Calculated properties

Task: estimate the DFT (r2SCAN) result for Sb (#123).
Answer: mean density of states in a window of roughly ±0.4 eV centred on E_F 0.488 states/eV per atom and maximum zone-centre phonon frequency ω_max of the modelled cell 75.82 1/cm

Q: What does DFT-PBEsol give for CaMgPt₆O₈ (#200) (ε_biax = +3% in the (110) plane, all other strains zero) (remark: doubtful)?
A: The mean density of states in a window of roughly ±0.4 eV centred on E_F is 0.259 states/eV per atom.

Task: estimate the PBE+D3(BJ) result for MoReSn₂S₈ (#156) (ε_biax = +3% in the (0001) plane, all other strains zero).
Answer: mean density of states in a window of roughly ±0.4 eV centred on E_F 0.220 states/eV per atom, elastic strain energy 25.40 meV atom⁻¹ and mean in-plane stress σ_∥ (positive = tensile) 6.550 GPa

Q: What does DFT (r2SCAN) give for IrNi5Cu2Al8 (Cmmm) (-1% biaxial strain in the (001) plane)?
A: The mean density of states in a window of roughly ±0.4 eV centred on E_F is 0.342 states/eV per atom, the elastic strain energy is 2.745 meV atom⁻¹ and the mean in-plane stress σ_∥ (positive = tensile) is -3.703 GPa.

Q: What does DFT (LDA) give for thiospinel CoNi₂S₄ (ε_biax = +2% in the (100) plane, all other strains zero)?
A: The mean density of states in a window of roughly ±0.4 eV centred on E_F is 0.615 states/eV per atom, the elastic strain energy is 11.83 meV atom⁻¹ and the mean in-plane stress σ_∥ (positive = tensile) is 6.339 GPa.

Q: What does DFT-PBE give for FeNi₂O₄ (#227) (+0.5% equibiaxial strain in (001)) (remark: doubtful)?
A: The mean density of states in a window of roughly ±0.4 eV centred on E_F is 0.811 states/eV per atom, the elastic strain energy is 0.107 meV atom⁻¹ and the mean in-plane stress σ_∥ (positive = tensile) is 0.432 GPa.

Task: estimate the PBE+D3(BJ) result for Mo₂VReS₈ (#25) (+1% equibiaxial strain in (010)).
Answer: mean density of states in a window of roughly ±0.4 eV centred on E_F 0.410 states/eV per atom, elastic strain energy 2.114 meV atom⁻¹ and mean in-plane stress σ_∥ (positive = tensile) 2.211 GPa

Q: What does DFT (LDA) give for Zr3W3Al2C4 (P-3m1)?
A: The mean density of states in a window of roughly ±0.4 eV centred on E_F is 0.390 states/eV per atom.

Task: estimate the DFT-PBEsol result for CuSnAl₄O₈ (#12).
Answer: mean density of states in a window of roughly ±0.4 eV centred on E_F 0.181 states/eV per atom

Task: estimate the DFT-PBE result for Ba3Sn2RuO9 (P-3m1) (remark: doubtful).
Answer: mean density of states in a window of roughly ±0.4 eV centred on E_F 0.247 states/eV per atom and spin polarization near the Fermi level -85.61 %

Task: estimate the DFT-PBEsol result for TiTaMoCo9 (P4mm).
Answer: mean density of states in a window of roughly ±0.4 eV centred on E_F 1.044 states/eV per atom

Q: What does DFT-PBE give for TaW3GeSi7 (Cm) (+3% uniaxial strain along [010]) (remark: doubtful: the average over energy may be far from the value at the Fermi level itself, and can even change the other way)?
A: The mean density of states in a window of roughly ±0.4 eV centred on E_F is 0.216 states/eV per atom.

Task: estimate the TPSS result for WMoSe₂Te₂ (#6) (+2% uniaxial deformation along [100], cell otherwise fixed).
Answer: mean density of states in a window of roughly ±0.4 eV centred on E_F 0.319 states/eV per atom

Task: estimate the DFT (LDA) result for Ti₃CN₂ (#11).
Answer: mean density of states in a window of roughly ±0.4 eV centred on E_F 0.336 states/eV per atom

Task: estimate the DFT-PBEsol result for Cd₄InGaO₆ (#10).
Answer: mean density of states in a window of roughly ±0.4 eV centred on E_F 0.166 states/eV per atom

Q: What does r²SCAN+rVV10 give for MnSe₂ (#205) (remark: not the ground state)?
A: The mean density of states in a window of roughly ±0.4 eV centred on E_F is 0.538 states/eV per atom, the spin polarization near the Fermi level is -8.03 % and the max. atomic spin moment m_s is 3.141 μ_B.
Measurements on MnSe2 (cubic, Pa-3) find an ordered moment of 5 μB (for Mn, 4.2 K).

Task: estimate the PBE+D3(BJ) result for Sn₅CdO₆ (#25) (ε_biax = +1% in the (001) plane, all other strains zero) (remark: doubtful).
Answer: mean density of states in a window of roughly ±0.4 eV centred on E_F 0.121 states/eV per atom

Task: estimate the rev-vdW-DF2 result for TaReS4 (P-3m1) (at 6 GPa).
Answer: mean density of states in a window of roughly ±0.4 eV centred on E_F 0.700 states/eV per atom

Task: estimate the DFT-PBE result for La₅AgPb₃ (#193) (+2.4% equibiaxial strain in (101̄0)) (remark: doubtful).
Answer: mean density of states in a window of roughly ±0.4 eV centred on E_F 1.011 states/eV per atom

Task: estimate the DFT (LDA) result for Mn2FePt9 (P4/mmm).
Answer: mean density of states in a window of roughly ±0.4 eV centred on E_F 0.914 states/eV per atom, spin polarization near the Fermi level 5.06 % and max. atomic spin moment m_s 3.625 μ_B

Task: estimate the LAK result for RuCo₂NiSi₈ (#12).
Answer: mean density of states in a window of roughly ±0.4 eV centred on E_F 0.328 states/eV per atom

Q: What does DFT-PBEsol give for Fe₃O₄ (#227) (ε_biax = +1.6% in the (110) plane, all other strains zero) (remark: not the ground state)?
A: The mean density of states in a window of roughly ±0.4 eV centred on E_F is 0.904 states/eV per atom, the spin polarization near the Fermi level is -93.39 %, the max. atomic spin moment m_s is 3.393 μ_B, the elastic strain energy is 6.993 meV atom⁻¹ and the mean in-plane stress σ_∥ (positive = tensile) is 7.514 GPa.
Experimentally, unstrained Fe3O4 (Fd-3m) has an ordered moment of 4 μB (powder, for Fe, 298 K, A (tetrahedral) site, room temperature uncertain).

Q: What does DFT-PBE give for ordered Hf₀.₁₂₅Ti₀.₈₇₅Si (#6) (uniaxial [100] strain of -2.4%)?
A: The mean density of states in a window of roughly ±0.4 eV centred on E_F is 0.402 states/eV per atom, the elastic strain energy is 7.359 meV atom⁻¹ and the stress along the uniaxial loading direction (positive for tension) is -6.520 GPa.

Q: What does DFT-PBEsol give for HfZr2Ti3N6 (Cm) (+3% biaxial strain in the (001) plane)?
A: The mean density of states in a window of roughly ±0.4 eV centred on E_F is 0.396 states/eV per atom, the elastic strain energy is 32.79 meV atom⁻¹ and the mean in-plane stress σ_∥ (positive = tensile) is 15.81 GPa.

Q: What does PBE+D3 give for In₃Ga₃N₄As₂ (#156) (uniaxial [0001] strain of +2.25%)?
A: The mean density of states in a window of roughly ±0.4 eV centred on E_F is 0.184 states/eV per atom.

Task: estimate the DFT-PBEsol result for Fe₃Co₂Ni₇ (#38).
Answer: mean density of states in a window of roughly ±0.4 eV centred on E_F 0.823 states/eV per atom, spin polarization near the Fermi level -50.26 % and max. atomic spin moment m_s 2.750 μ_B

Q: What does DFT (LDA) give for Zr₃WGe₃Si₅ (#3)?
A: The mean density of states in a window of roughly ±0.4 eV centred on E_F is 0.291 states/eV per atom.

Task: estimate the DFT (r2SCAN) result for YRe2 (P63/mmc).
Answer: mean density of states in a window of roughly ±0.4 eV centred on E_F 0.681 states/eV per atom

Task: estimate the rev-vdW-DF2 result for VW₃S₇Se (#156).
Answer: mean density of states in a window of roughly ±0.4 eV centred on E_F 0.175 states/eV per atom, spin polarization near the Fermi level -17.81 % and max. atomic spin moment m_s 0.687 μ_B

Q: What does PBE+D3(BJ) give for AlB₂As₃ (#164) (at 4.5 GPa)?
A: The mean density of states in a window of roughly ±0.4 eV centred on E_F is 0.334 states/eV per atom.

Task: estimate the DFT-PBE result for fcc Ni (antiferromagnetic order between adjacent (111) planes) (remark: doubtful).
Answer: mean density of states in a window of roughly ±0.4 eV centred on E_F 2.103 states/eV per atom

Task: estimate the r²SCAN+rVV10 result for SrLaC₁₂ (#123).
Answer: mean density of states in a window of roughly ±0.4 eV centred on E_F 0.604 states/eV per atom